First-principles data

* VCr2MnAl(10-11) surface [R3m]: DFT (r2SCAN) (remark: may be polar) surface energy 2.43 J/m2
* HfTa2N2 [P6_3/mmc]: DFT (r2SCAN) density 14.93 g/cm³, cohesive energy 7.66 eV/atom, states at Fermi level 0.222 per eV per atom
* MgZn3O4 [Pm-3m]: DFT (r2SCAN) static dielectric constant 19.5
* CaSnTe2 [P4/nmm], carriers: holes: a model fitted to full electron-phonon transport (PBEsol, on bands fitted to HSE06's, with spin-orbit coupling) best power factor with holes, as a mean over directions, by a model fitted to full matrix elements 52 μW/(cm K²)
* CuGe2(331) surface [Fm-3m]: DFT (r2SCAN) surface energy 0.67 J/m2
* TaCr2 [Fd-3m], (210) surface, no spin: r2SCAN+rVV10 surface energy 3.97 J/m2
* CoMn2GeTe2 [P6_3/mmc]: DFT (r2SCAN) density 6.50 g/cm³, cohesive energy 3.59 eV/atom, states at Fermi level 0.602 per eV per atom
* Sn5TeS4 [Cmc21], temperature: 600, bands: hse06, carriers: holes, doping: 19: AMSET without the carriers' screening of phonons (r2SCAN's bands fitted to HSE06's, with spin-orbit coupling) mobility of holes at 600 K by AMSET 19 cm²/(V s), mobility of holes at 600 K by AMSET along the second-best axis 19 cm²/(V s), share of polar phonons in the pure crystal's scattering of holes at 600 K 84 %, rate at which polar phonons scatter holes in the pure crystal at 600 K 123.9 per ps, mobility with 10¹⁹ holes per cm³ at 600 K by AMSET 17 cm²/(V s), conductivity with 10¹⁹ holes per cm³ at 600 K by AMSET 28 S/cm
* Mg3Ti4N7 [R3]: DFT (r2SCAN) volume 9.6 Å³/atom
* In2Te5(I): r2SCAN+rVV10 calculated band gap 1.05 eV
* NiB4O7(110) surface [F-43m]: r2SCAN+U ionization potential 6.71 eV
* MnTi2GeO6 [R3]: r2SCAN+U largest atomic moment 4.20 μB, magnetisation 0.00 T, lead of parallel spins over the best other order -1 meV per magnetic atom
* Cu3WO6 [Pa-3]: r2SCAN+U calculated least direct gap 1.98 eV
* Cs7Li4TlTa4O16 [P1]: r2SCANh static dielectric constant 10.1
* Pt3HfO8 [P2/m]: DFT (r2SCAN) calculated band gap 1.53 eV
* YCuAsO [P4/nmm]: r2SCAN, for the best-conducting or the mean polarisation energy of the lowest plasmon for the best-conducting or the mean polarisation 1.78 eV